Simulation summary

Calculations on the reaction Ru(dmbd)(CO)2* + H2 → Ru(dmbd)(CO)(H2)* + CO (with the co-reactant's H-H bond parted) on Al$_{2}$O$_{3}$ (amorphous, 7.2 OH/nm²) with the adsorbate from Ru(dmbd)(CO)$_{3}$ → Ru(dmbd)(CO)$_{2}$* + CO (A = 1.11 nm² per cell) with r2SCAN+rVV10 (remark: not checked against measurements; one patch of a glass that a learned potential made; the slab has a lower form) yield an energy barrier with respect to the adsorbed state of 1.73 eV, an E$_{TS}$ − E(separated reactants) of 1.63 eV, a final-state energy with products adsorbed, relative to reactants at infinite separation of 1.09 eV, a reaction energy between isolated reactants and isolated products of 1.41 eV and a ΔE$_{des}$ (gaseous product) of 0.31 eV.

With transition-state theory on PBE0-D3(BJ), we obtain for the gas-phase reaction S(NEtMe)2 → SH(NEtMe) + MeN=CHMe (remark: not checked against measurements) a log10 of the high-pressure-limit unimolecular rate constant k∞ in s⁻¹ at 200 °C of -27.2, a log10 of the high-pressure-limit unimolecular rate constant k∞ in s⁻¹ at 300 °C of -20.1 and a log10 of the high-pressure-limit unimolecular rate constant k∞ in s⁻¹ at 400 °C of -15.1.

Calculations on the gas-phase reaction AlI3 → AlI2 + I with ωB97M-V//PBE0-D3(BJ) (remark: not checked against measurements) yield a bond dissociation enthalpy, ΔH_298 of 314.8 kJ/mol, a Gibbs free energy change of the reaction at 298 K and 1 bar of 273 kJ/mol, a Gibbs free energy change of the reaction at 500 K and 1 bar of 243 kJ/mol and a Gibbs free energy change of the reaction at 700 K and 1 bar of 213 kJ/mol.

Calculations on the gas-phase reaction BH2OH → BHO + H2 with r2SCAN+rVV10//PBE0-D3(BJ) (remark: not checked against measurements) yield a heat of reaction, ΔH, at 298 K of 47.0 kJ/mol.

With detailed balance with unit sticking on rev-vdW-DF2, we obtain for NO adsorbed on Al/Sc-terminated Al3Sc(111) (remark: this method missed its lab check on binding energies) a log₁₀ of the desorption rate coefficient in s⁻¹ at 200 °C of -16.8, a log₁₀ of the desorption rate coefficient in s⁻¹ at 300 °C of -10.9 and a log₁₀ of the desorption rate coefficient in s⁻¹ at 400 °C of -6.8.

With LAK on r2SCAN geometries, we obtain for an O atom (bonded to 2 In and 2 Zn; 3.36 Å from the defect) at an O vacancy holding one H (charge +1; as H on metal; the missing O was bonded to 1 In, 1 Ga and 1 Zn; nearest metals Ga at 1.6 Å, Zn at 2.1 Å, In at 2.5 Å, Zn at 3.0 Å and In at 3.6 Å) in amorphous InGaZnO4 of low density (5.24 g/cm³) (remark: such values missed their lab check; a learned potential made the glass) a ¹⁷O quadrupole coupling constant (C_Q) of -3.00 MHz.

With HSE06 on r2SCAN geometries, we obtain for an O atom (bonded to 3 In and 1 Zn; 3.56 Å from the defect) at an O vacancy holding one H (charge -1; as H on metal; the missing O was bonded to 1 In, 1 Ga and 1 Zn; nearest metals Zn at 1.8 Å, In at 1.8 Å, In at 2.8 Å, In at 2.9 Å and Ga at 3.1 Å) in amorphous 4:2:3 indium-gallium-zinc oxide (remark: such values missed their lab check; a learned potential made the glass; metals trap two of the electrons, and in HSE06 such forms are almost never as stable as charge +1) a ¹⁷O quadrupole coupling constant (C_Q) of -3.16 MHz.

Calculations on a silicon vacancy defect (VSi) in sinoite (N$_{2}$OSi$_{2}$) (M$_{tot}$ = 0 μ_B at q = -2, M$_{tot}$ = 1 μ_B at q = -3, metastable state at q = -2) with hybrid DFT (HSE06) yield an ε(2−/3−) − E$_{v}$ of 3.66 eV and an E$_{c}$ − ε(2−/3−) of 2.94 eV.